r2SCAN+rVV10 gives the reaction Sb (adatom) + Si (top layer) → Sb (top layer) + Si (adatom) (incorporation of an adatom) on clean Si(001)-2×1, strained by −3.0% in its plane (in-plane supercell area of 2.22 nm²) (remark: not checked against measurements) an incorporation energy (negative if favourable) of -0.33 eV.
rev-vdW-DF2//r2SCAN+rVV10 gives the reaction Te (adatom) + Si (top layer) → Te (top layer) + Si (adatom) (incorporation of an adatom) on clean Si(001)-2×1 with −1.5% in-plane biaxial strain (A = 2.29 nm² per surface cell) (remark: not checked against measurements) a ΔE_inc (negative if favourable) of 0.25 eV.
HSE06-D3(BJ)//r2SCAN+rVV10 predicts that the reaction As (adatom) + P (top layer) → As (top layer) + P (adatom) (incorporation of an adatom) on clean (110) surface of InP (in-plane supercell area of 1.47 nm²) (remark: not checked against measurements) has an incorporation energy (negative if favourable) of -0.02 eV.
r2SCAN+rVV10 gives the reaction Te (adatom) + Ge (top layer) → Te (top layer) + Ge (adatom) (incorporation of an adatom) on clean Ge(001)-2×1 (2.56 nm² cell) (remark: not checked against measurements) a ΔE_inc (negative if favourable) of -0.11 eV.
HSE06-D3(BJ)//r2SCAN+rVV10 predicts that the reaction Mg (adatom) + In (top layer) → Mg (top layer) + In (adatom) (incorporation of an adatom) on bare InN(11-20) surface (A = 1.40 nm² per surface cell) (remark: not checked against measurements) has a ΔE_inc (negative if favourable) of -1.24 eV.
r2SCAN+rVV10 predicts that the reaction In (adatom) + As (top layer) → In (top layer) + As (adatom) (incorporation of an adatom) on clean Si(001)-2×1, with its top layer of As (2.36 nm² cell) (remark: not checked against measurements) has a ΔE_inc (negative if favourable) of 0.42 eV.
RPBE//r2SCAN+rVV10 predicts that the reaction Al (adatom) + Ga (top layer) → Al (top layer) + Ga (adatom) (incorporation of an adatom) on bare GaN(10-10) surface (A = 1.32 nm² per surface cell) (remark: not checked against measurements) has a ΔE_inc (negative if favourable) of -1.74 eV.
RPBE//r2SCAN+rVV10 predicts that the reaction Ga (adatom) + Al (top layer) → Ga (top layer) + Al (adatom) (incorporation of an adatom) on clean AlAs(110) (1.36 nm² cell) (remark: not checked against measurements; includes a rearrangement of the surface) has a ΔE_inc (negative if favourable) of 0.68 eV.
r2SCAN+rVV10 predicts that the reaction As (adatom) + Si (top layer) → As (top layer) + Si (adatom) (incorporation of an adatom) on clean Si(001)-2×1 with +1.5% in-plane biaxial strain (A = 2.44 nm² per surface cell) (remark: not checked against measurements) has a ΔE_inc (negative if favourable) of -0.36 eV.
r2SCAN+rVV10 predicts that the reaction Be (adatom) + Al (top layer) → Be (top layer) + Al (adatom) (incorporation of an adatom) on bare AlN(11-20) surface (A = 1.07 nm² per surface cell) (remark: not checked against measurements) has a ΔE_inc (negative if favourable) of -0.50 eV.
RPBE//r2SCAN+rVV10 gives the reaction In (adatom) + Ge (top layer) → In (top layer) + Ge (adatom) (incorporation of an adatom) on 2×1 reconstruction of the clean Ge(001) surface (A = 2.56 nm² per surface cell) (remark: not checked against measurements) a ΔE_inc (negative if favourable) of 0.47 eV.
RPBE//r2SCAN+rVV10 predicts that the reaction Sb (adatom) + Ge (top layer) → Sb (top layer) + Ge (adatom) (incorporation of an adatom) on clean Ge-terminated Si(001)-(2×1) (A = 2.36 nm² per surface cell) (remark: not checked against measurements) has a ΔE_inc (negative if favourable) of -0.38 eV.
HSE06-D3(BJ)//r2SCAN+rVV10 gives the reaction Ge (adatom) + In (top layer) → Ge (top layer) + In (adatom) (incorporation of an adatom) on bare InN(10-10) surface (A = 1.61 nm² per surface cell) (remark: not checked against measurements; includes a rearrangement of the surface) a ΔE_inc (negative if favourable) of -1.04 eV.
ωB97M-V//r2SCAN+rVV10 predicts that the reaction Ge (adatom) + Al (top layer) → Ge (top layer) + Al (adatom) (incorporation of an adatom) on bare AlN(11-20) surface (A = 1.07 nm² per surface cell) (remark: not checked against measurements) has a ΔE_inc (negative if favourable) of 1.20 eV.
rev-vdW-DF2//r2SCAN+rVV10 gives the reaction C (adatom) + Si (top layer) → C (top layer) + Si (adatom) (incorporation of an adatom) on clean Si(001)-2×1, strained by −3.0% in its plane (2.22 nm² cell) (remark: not checked against measurements) a ΔE_inc (negative if favourable) of -0.68 eV.
r2SCAN+rVV10 predicts that the reaction S (adatom) + Sb (top layer) → S (top layer) + Sb (adatom) (incorporation of an adatom) on clean Sb-terminated Si(001)-(2×1) (A = 2.36 nm² per surface cell) (remark: not checked against measurements) has a ΔE_inc (negative if favourable) of 0.21 eV.
RPBE//r2SCAN+rVV10 predicts that the reaction Sc (adatom) + Al (top layer) → Sc (top layer) + Al (adatom) (incorporation of an adatom) on clean AlN(11-20) (1.07 nm² cell) (remark: not checked against measurements; includes a rearrangement of the surface) has a ΔE_inc (negative if favourable) of -1.48 eV.
r2SCAN+rVV10 gives the reaction Ga (adatom) + Si (top layer) → Ga (top layer) + Si (adatom) (incorporation of an adatom) on clean Si(001)-2×1 (2.36 nm² cell) (remark: not checked against measurements) a ΔE_inc (negative if favourable) of 0.05 eV.